Computed values

We ran r²SCAN + one-dimensional multiphonon theory with HSE06 coupling on the V_O–Al_Ga center in ZnGaInO4 (P2/m) (cation-ordered structure, O site coordinated by 1 Ga + 3 In (mean distance 2.15 Å), total magnetic moment 0 μB for q = +2 and 1 μB for q = +1) (remark: one charge is never the lowest (negative U); the pair isn't bound at some charges; one charge would lose its carrier to a band; from an extrapolated curve; near or past the s-wave limit, so it only shows fast capture; such values missed their lab check badly, and real capture can be far faster) and found that its electron trapping cross-section at 300 K, direct multiphonon mechanism, trap charge +2 before capture is 7e-15 cm².

When Cr(CO)6 adsorbed on amorphous SiO2 with 4.1 OH per nm² (coverage 0.69 per nm², intact) is calculated with r²SCAN+rVV10 (remark: one small patch, and a learned potential made the glass; the surface is metastable, as it has a lower form), the adsorbate net charge from Bader analysis is -0.01 e and the adsorption-induced vacuum level shift is 0.01 eV.

When the gas-phase reaction [Pb(OH)2]2 → 2 Pb(OH)2 is calculated with ωB97M(2)//PBE0-D3(BJ) (remark: not checked against measurements), the heat of dissociation at 298 K is 166.3 kJ mol⁻¹.

We ran DFT-HSE06 on V_In in cubic InP (F-43m) (lowest formation energy configuration for each q) and found that its variation in defect formation energy with Fermi level at the top of the valence band, charge state -3, isotropic volume change of -1.5% is -142 meV, its variation in defect formation energy with Fermi level at the top of the valence band, charge state -3, isotropic volume change of +1.5% is 113 meV, its E_f(ε) − E_f(0) for charge state q = -3 with EF at the VBM, biaxial strain ε = -2% in the (001) plane, most favorable orientation is -424 meV, its E_f(ε) − E_f(0) for charge state q = -3 with EF at the VBM, biaxial strain ε = +2% in the (001) plane, most favorable orientation is -265 meV, its strain-induced shift in formation energy for the lowest-energy defect orientation, uniaxial stress along [110], -1% strain, q = -3, EF = E_VBM is -198 meV and its strain-induced shift in formation energy for the lowest-energy defect orientation, uniaxial stress along [110], +1% strain, q = -3, EF = E_VBM is -63 meV.

We ran rev-vdW-DF2 on monolayer MoS2 on a polar monolayer of α-In2Se3-type Ga2S3 (2×2 on √3×√3 cells, rotated by 30°, the polar layer strained to fit, the polar layer's dipole towards MoS2, which lies on its fourfold side) (remark: not checked against measurements) and found that its interlayer binding energy is 15.27 meV/Å^2, its interlayer spacing d (between the facing atomic planes) is 3.350 Å and its ΔV (vacuum above minus vacuum below) is 1.282 V.

When CHCHCH* → CHCHC* + H* on Rh(211) is calculated with r²SCAN+rVV10//rev-vdW-DF2 (remark: not checked against measurements; the slab's lower magnetic state isn't used), the reaction energy with each species adsorbed separately is -0.59 eV.

We ran DFT (LDA) on a SrTiO3/BaTiO3 superlattice (perovskite structure, (111) orientation) (space group R3m, 1 then 1 cation planes repeated, stress-free, pseudocubic axes c ≥ b ≥ a) (remark: not checked against measurements; the cell is polar, so this may be a frozen ferroelectric's response; omits the quantum motion that keeps real SrTiO3 non-polar) and found that its formal-charge ionic polarization is 12.9 μC cm⁻².

We ran optB88-vdW on rev-vdW-DF2 geometries on an ordered monolayer of the alkyne C10H18 (R-C≡CH → RCC* + ½ H2, R = octyl) on clean (100) facet of TiN (remark: this kind of calculation missed its lab check) and found that its most favourable monolayer density in terms of energy per molecule (of 3.2, 3.74 and 4.48) is 4.48 molecules/nm².

We ran harmonic transition-state theory on RPBE//rev-vdW-DF2 on SiBr2I2(ads) → SiBr2I(ads) + I(ads) on Si-terminated tetragonal MoSi2(112) and found that its log10 of the reverse rate constant in s⁻¹ at 300 °C, per site at unit coverages is 4.5 and its log10 of the probability of reaction per surface impingement from the gas at 300 °C is -1.5.

We ran LDA on r²SCAN+rVV10 geometries on a substrate-free HfO2 film with a thickness of 6 cation layers, cut parallel to the (010) plane of the polar Pca21 crystal (c-axis polarization, 3 H2O added to each side of the slab, in-plane cell area 26 Å²) (remark: not checked against measurements) and found that its E_rel w.r.t. monoclinic P21/c bulk and H2O(g) at 0 K is -244.3 meV per cation and its bulk energy of the parent phase with respect to monoclinic P21/c bulk is 48.6 meV per cation.

When the anation of [Ga(H2O)6]³⁺ by H2NSO3⁻ in aqueous medium to yield [Ga(H2NSO3)(H2O)5]²⁺ and H2O (ligand, in any protonation state: sulfamate) is calculated with LC-ωPBE-D3(BJ)/SMD//B3LYP-D4 with no outer waters (remark: the same calculation in ωB97M-V/SMD missed its lab check; the method's mean absolute error on like measurements is 8.8 log units), the log10 of the complex formation constant at 25 °C is 4.4.

When the gas-phase reaction LaCp2(SH) → LaCp2 + SH is calculated with ωB97M(2)//PBE0-D3(BJ) (remark: not checked against measurements), the bond-breaking enthalpy at 298 K is 395.7 kJ mol⁻¹.